formula; system; method; remark; relaxation volume in charge state -1 with the Fermi level at the valence band maximum [Å^3]; charge-state -1 relaxation volume, Fermi level pinned to the conduction band edge [Å^3]; dΔE_f/dε for (001) in-plane biaxial strain (positive in tension), q = -1, ε_F = 0 at the VBM [meV/%]; strain sensitivity of the charged-state formation energy at the VBM, q = -1, uniaxial tensile stress along [110], signed per unit tensile strain [meV/%]
ZnSe; Li at the Zn position (Li_Zn), most stable geometry for each charge state; r²SCAN; not checked against measurements; -1.1; -11.6; 4; 2